Computed values

When hexagonal ordered Ga0.5Al0.5Se in P-6m2, #187 is calculated with LDA, the lowest optical-branch frequency at the BZ center (negative for an imaginary mode) is 21.30 1/cm.
When HfSnGe2O8 in C2/m is calculated with PBEsol, the lowest optical-branch frequency at the BZ center (negative for an imaginary mode) is 90.12 1/cm, the average ε∞ is 4.607 and the direction-averaged n(0) is 2.147.
When orthorhombic Rh4Ni2Pd3 in Immm, #71 is calculated with MACE-MPA-0 (machine-learned potential), the lowest optical-branch frequency at the BZ center (negative for an imaginary mode) is 113.6 1/cm.
We ran PET-OMAD-S (machine-learned potential) on tetragonal RbBe4As3 in P4/mmm, #123 and found that its lowest optical-branch frequency at the BZ center (negative for an imaginary mode) is 69.45 1/cm.
We ran PET-MAD-S 1.6 (machine-learned potential) on Cd4S3Te in Cmmm and found that its lowest optical-branch frequency at the BZ center (negative for an imaginary mode) is 20.39 1/cm.
We ran PET-OMat-S+D3(BJ) (machine-learned potential) on CH6BF4N3 in R3m (at 2 GPa) and found that its lowest optical-branch frequency at the BZ center (negative for an imaginary mode) is 34.19 1/cm.
We ran MACE-MPA-0 (machine-learned potential) on trigonal AuAg2InSn4 in P-3m1, #164 and found that its lowest optical-branch frequency at the BZ center (negative for an imaginary mode) is 33.63 1/cm.
When tetragonal RuPt in P4/mmm, #123 is calculated with vdW-DF-C09, the lowest optical-branch frequency at the BZ center (negative for an imaginary mode) is 157.8 1/cm.
We ran MACE-MPA-0 (machine-learned potential) on orthorhombic NbWRuCo5 in Pmm2, #25 and found that its lowest optical-branch frequency at the BZ center (negative for an imaginary mode) is 123.6 1/cm.
When orthorhombic lutetium orthotantalate in Cmc2_1, #36 is calculated with MACE-MPA-0 (machine-learned potential), the lowest optical-branch frequency at the BZ center (negative for an imaginary mode) is 71.91 1/cm.
When monoclinic HgAlInSe2Te2 in C2, #5 is calculated with MACE-MPA-0+D3(BJ) (machine-learned potential), the lowest optical-branch frequency at the BZ center (negative for an imaginary mode) is 37.68 1/cm.
We ran PET-OMAD-S (machine-learned potential) on tetragonal Ti6InGaN2 in P4/mmm, #123 and found that its lowest optical-branch frequency at the BZ center (negative for an imaginary mode) is 120.2 1/cm.
We ran HSE06 on rock-salt TlCl in Fm-3m (-1% biaxial strain in the (110) plane) and found that its lowest optical-branch frequency at the BZ center (negative for an imaginary mode) is 62.38 1/cm.
We ran PET-OMat-S (machine-learned potential) on tetragonal Cu5SnSi in P4/mmm, #123 and found that its lowest optical-branch frequency at the BZ center (negative for an imaginary mode) is 57.96 1/cm.
We ran r2SCAN on trigonal Ba3SrFe2O9 in P-3m1, #164 and found that its lowest optical-branch frequency at the BZ center (negative for an imaginary mode) is -223.0 1/cm.
We ran MACE-MPA-0 (machine-learned potential) on tetragonal Au4CuBi4 in I-42m, #121 and found that its lowest optical-branch frequency at the BZ center (negative for an imaginary mode) is 23.14 1/cm.
When tetragonal Sr3Mg4Y in P4/mmm, #123 is calculated with SevenNet-l3i5 (machine-learned potential), the lowest optical-branch frequency at the BZ center (negative for an imaginary mode) is 46.05 1/cm.
We ran r2SCAN on tetragonal LaNb2Al4 in I4/mmm, #139 and found that its lowest optical-branch frequency at the BZ center (negative for an imaginary mode) is 118.8 1/cm.
When tetragonal LaSb2O4Cl in P4/mmm, #123 is calculated with MACE-MPA-0 (machine-learned potential), the lowest optical-branch frequency at the BZ center (negative for an imaginary mode) is -37.29 1/cm.
We ran EAM (force field) on tetragonal CoNi5Ti in I4mm, #107 and found that its lowest optical-branch frequency at the BZ center (negative for an imaginary mode) is 87.70 1/cm.
We ran PET-OMat-S (machine-learned potential) on monoclinic CoMo2Si2 in C2/m, #12 and found that its lowest optical-branch frequency at the BZ center (negative for an imaginary mode) is 119.3 1/cm.
We ran SevenNet-l3i5 (machine-learned potential) on Ir3Pt9Al4 in Amm2 and found that its lowest optical-branch frequency at the BZ center (negative for an imaginary mode) is 42.44 1/cm.
We ran r2SCAN on trigonal Pd3In2 in P-3m1, #164 and found that its lowest optical-branch frequency at the BZ center (negative for an imaginary mode) is 75.74 1/cm.
We ran rVV10 on rhombohedral Sr2SI2 in R-3m, #166 and found that its lowest optical-branch frequency at the BZ center (negative for an imaginary mode) is 47.17 1/cm.